Computed values

- aluminum at the (11-23)[1-100] symmetric tilt grain boundary in hcp ruthenium, areal solute density 1/0.83 nm⁻²: r2SCAN (remark: this method missed its lab check) minimum segregation energy over all sites, relative to a substitutional site in bulk Ru (negative if bound) -0.79 eV